DFT results

When LiCuInGaO4 (P3m1) is calculated with revPBE+D3(BJ)+U (remark: doubtful: the cell and its end members may not have kept one structure), the excess enthalpy over a mechanical mixture of P-3m1 Cu2InGaO4 and P-3m1 Li2InGaO4 is 0.153 meV per atom.